Calculated properties

the reaction SiClI* → SiCl* + I* on Si-terminated NbSi2(10-12) was studied in rev-vdW-DF2 (remark: not checked against measurements), where its surface reaction energy ΔE, each adsorbate in its own cell equals -1.00 eV. Within RPBE at r2SCAN's lattice, a B dopant on a Hf site (B_{Hf}) in baddeleyite-type HfO2 (charge -1, C1 symmetry, local vibrational mode: the 3rd highest of 3, mostly of atoms other than the defect's B) (remark: its lab check passed, but had no case like this) is found to have a ν_harm of 955 cm-1.